DFT results

According to r²SCAN+U, cubic Mg3NiO4 in Pm-3m, cubic has a K0 of 175 GPa.